First-principles data

Formula; System; Functional; Remark; Thickness coupling coefficient kt² [%]
wurtzite GaN with Zn on 8.33% of the cation sites and Hf on 8.33% of the cation sites; stress-free, one quasi-random Ga40Zn4Hf4N48 cell; hybrid DFT (HSE06); not checked against measurements; 3.7
wurtzite-type AlN with calcium substituted on 8.33% and tin on 8.33% of the cation sites; relaxed lattice parameters and positions (zero stress), one Al40Ca4Sn4N48 SQS, no configurational averaging; DFT (LDA); the same calculation in r2SCAN+rVV10 missed its lab check; 8.4
wurtzite Al0.67Sc0.33N with P on 2.08% of the anion sites; stress-free, one quasi-random Al32Sc16PN47 cell; hybrid DFT (HSE06); the same calculation in r2SCAN+rVV10 missed its lab check; 19.5
hexagonal wurtzite Al0.75Sc0.25N with a cation-site Be fraction of 2.08% and an anion-site O fraction of 2.08%; relaxed lattice parameters and positions (zero stress), one Al35Sc12BeN47O SQS, no configurational averaging; hybrid DFT (HSE06); the same calculation in r2SCAN+rVV10 missed its lab check; 17.1
Gd-doped wurtzite Al0.67Sc0.33N with Gd on 2.08% of cation sites; relaxed lattice parameters and positions (zero stress), one Al31Sc16GdN48 SQS, no configurational averaging; r2SCAN+rVV10; this method missed its lab check; 21.2
wurtzite AlN with Zn on 8.33% of the cation sites and Hf on 8.33% of the cation sites; (0001) film at +2% biaxial strain, one quasi-random Al40Zn4Hf4N48 cell; DFT (r2SCAN); the same calculation in r2SCAN+rVV10 missed its lab check; 13.9
wurtzite-type AlN with magnesium substituted on 8.33% and zirconium on 8.33% of the cation sites; (0001) growth plane, 0% biaxial strain, disorder represented by a single quasi-random Al40Mg4Zr4N48 supercell; r2SCAN+rVV10; this method missed its lab check; 10.9
wurtzite-type Zn0.67Mg0.33O containing La at 12.5% of cation sites and charge-balancing cation vacancies at 6.25% of cation sites; relaxed lattice parameters and positions (zero stress), one Zn23Mg16La6O48 SQS, no configurational averaging; hybrid DFT (HSE06); not checked against measurements; 7.8